Computed values

[DFT-r2SCAN] N4NbSi2 (P63/mmc, no. 194): maximum local magnetic moment = 0.37 μ_B, saturation magnetisation μ_0M_s = 0.00 T, energetic preference for ferromagnetism over the lowest-lying alternative ordering = -4 meV per magnetic atom
[DFT-r2SCAN] NaLi7Cu4Pb2Sn2 (P-42m): mean atomic volume = 16.4 Å3/atom
[r2SCAN+U] NiO3Pt (P21/c, no. 14): net magnetization = 0.00 Bohr magnetons per atom
[DFT-r2SCAN] As4Si11(10-1) slab (C2/m, no. 12): γ_surf = 0.99 J m-2
[r2SCAN+U] CuO4Re (I-4, no. 82): mean atomic volume = 22.6 Å3/atom
[DFT-r2SCAN] Au2BaSnTe4 (C2221, no. 20): net magnetization = 0.00 Bohr magnetons per atom
[DFT-r2SCAN] YMnCo4 (P-6m2), (21-32) surface: γ_surf = 2.08 J m-2
[r2SCAN+U] Bi2MnO6Ti(10-1) slab (P21, no. 4): ionization energy = 4.55 eV
[DFT-PBEsol] As2Si2ZnZr2 (P-4m2, no. 115): modulus of rigidity (G) = 73 GPa, Young's modulus = 180 GPa
[r2SCAN, from the optical spectrum] LuMgHf2N4 (Imma): plasma frequency of the Drude term = 4.97 eV
[DFT-r2SCAN] Ba3F4Li2Te2(116) slab (I4/mmm, no. 139): γ_surf = 0.50 J m-2
[DFT-r2SCAN] Bi2CaNiPtTi (I212121, no. 24): bulk modulus B0 = 89 GPa